First-principles data

crystal, space group, case, functional, remark, result
zircon-type HfSiO4, -, "vanadium incorporated on the hafnium sublattice, net spin 1 μB at charge 0 and 2 μB at charge -1", HISS, such values missed their lab check, 0 K emission peak width (FWHM) for capture of a VBM hole by the -1 charge state 0.53 eV
m-ZrO2, -, "point defect N(O), on the O site with 3 Zr neighbours at a mean 2.09 Å, net spin 0 μB at charge +3 and 1 μB at charge +2, in a metastable form at charge +3", HSE06 hybrid DFT, one charge is never the lowest (negative U); a lower electronic state was found; such values missed their lab check, emission bandwidth at 0 K for electron capture by a center of charge +3 0.63 eV
zinc-blende GaAs, -, "point defect Ir(Ga), net spin 1 μB at charge +1 and 2 μB at charge 0", r2SCAN meta-GGA, the spin is unsure; such values missed their lab check, emission bandwidth at 0 K for electron capture by a center of charge +1 0.10 eV; 0 K emission peak width (FWHM) for capture of a VBM hole by the 0 charge state 0.10 eV
alpha-quartz SiO2, P3221, "Tc on Si's site, net spin 2 μB at charge +1 and 1 μB at charge 0", DD-r2SCAN, the spin is unsure; such values missed their lab check, emission bandwidth at 0 K for electron capture by a center of charge +1 0.59 eV; 0 K emission peak width (FWHM) for capture of a VBM hole by the 0 charge state 0.63 eV
4H-SiC, -, "v(Si)–S(C) complex, on the hexagonal site of Si and the quasi-cubic site of C, net spin 1 μB at charge +1 and 2 μB at charge 0", HISS, the spin is unsure; may be a broken-symmetry spin state; such values missed their lab check, emission bandwidth at 0 K for electron capture by a center of charge +1 0.31 eV; 0 K emission peak width (FWHM) for capture of a VBM hole by the 0 charge state 0.44 eV
InGaZnO4, P2/m, "W on In's site next to a vacancy of Ga, with its cations ordered, on the In site with 6 O neighbours at a mean 2.19 Å, net spin 1 μB at charge +1 and 0 μB at charge 0, in a metastable form at charge +1", HSE06 hybrid DFT, the same atoms are lower as another defect; such values missed their lab check, emission bandwidth at 0 K for electron capture by a center of charge +1 0.48 eV
beta-Si3N4, P63/m, "Si(N)–Mg(Si) complex, on the N site with 3 Si neighbours at a mean 1.73 Å, net spin 1 μB at charge +2 and 0 μB at charge +1, in a metastable form at charge +2", DD-r2SCAN, such values missed their lab check, emission bandwidth at 0 K for electron capture by a center of charge +2 0.70 eV; 0 K emission peak width (FWHM) for capture of a VBM hole by the +1 charge state 0.61 eV
zinc-blende Si0.5Ge0.5, -, "v(Ge)–P(Ge) complex, an ordered alloy, net spin 0 μB at charge +1 and 1 μB at charge 0, in a metastable form at charge 0", HSE06 hybrid DFT, the same atoms are lower as another defect; such values missed their lab check, emission bandwidth at 0 K for electron capture by a center of charge +1 0.10 eV
m-HfO2, -, "v(Hf)–W(Hf) complex, net spin 0 μB at charge -2 and 1 μB at charge -3", HISS, the host also self-traps holes; such values missed their lab check, 0 K emission peak width (FWHM) for capture of a VBM hole by the -3 charge state 0.56 eV
bixbyite In2O3, Ia-3, "Zn on In's site next to interstitial H, on the In site with 6 O neighbours at a mean 2.19 Å, net spin 1 μB at charge +1 and 0 μB at charge 0, in a metastable form at charge 0", HISS, such values missed their lab check, emission bandwidth at 0 K for electron capture by a center of charge +1 0.50 eV
cubic BAs, F-43m, "point defect Sb(B), net spin 0 μB at charge +2 and 1 μB at charge +1", HISS, such values missed their lab check, emission bandwidth at 0 K for electron capture by a center of charge +2 0.12 eV; 0 K emission peak width (FWHM) for capture of a VBM hole by the +1 charge state 0.14 eV
diamond cubic Si, Fd-3m, "Al on Si's site next to interstitial C, net spin 1 μB at charge 0 and 0 μB at charge -1, in a metastable form at charge 0", HISS, such values missed their lab check, emission bandwidth at 0 K for electron capture by a center of charge 0 0.16 eV; 0 K emission peak width (FWHM) for capture of a VBM hole by the -1 charge state 0.16 eV